Computed values

DFT-HSE06 predicts that Pb4Hf3O10 (space group I4/mmm, #139) (in the unit cell of Ba4Hf3O10) has a calculated Eg of 3.13 eV.

r2SCAN+rVV10 predicts that Sc3CoGa3Ge2 (space group P-62m, #189) has a DOS near EF (about ±0.2 eV) of 0.278 states/eV per atom.